Computed values

compound & symmetry & functional & result \\
\hline
BaTm$_{2}$NiO$_{5}$ & #71 & r2SCAN meta-GGA & mean-field transition temperature T$_{MF}$ without 4f moments 281 K; θ$_{CW}$ without 4f moments -266 K; width of the magnon spectrum 80 meV; largest spin-wave velocity 45 km/s \\
Tm$_{2}$Cu(SO$_{4}$)$_{2}$(TeO$_{3}$)$_{2}$ & #2 & r²SCAN+U & mean-field transition temperature T$_{MF}$ without 4f moments 6.4 K; θ$_{CW}$ without 4f moments -6.4 K; width of the magnon spectrum 3.3 meV; largest spin-wave velocity 2.6 km/s; smallest spin wave velocity 0.08 km/s \\
Sm$_{3}$FeGaS$_{7}$ & #173 & r2SCAN meta-GGA & mean-field transition temperature T$_{MF}$ without 4f moments 290 K; θ$_{CW}$ without 4f moments -296 K; width of the magnon spectrum 38 meV; largest spin-wave velocity 18 km/s \\
green phase BaDy$_{2}$CuO$_{5}$ & - & r²SCAN+U & mean-field transition temperature T$_{MF}$ without 4f moments 27 K; θ$_{CW}$ without 4f moments -29 K; width of the magnon spectrum 15 meV \\